* PbZnSSe in P4/mmm, at 4 GPa: DFT (PBE) volume 22.2 Å³ per atom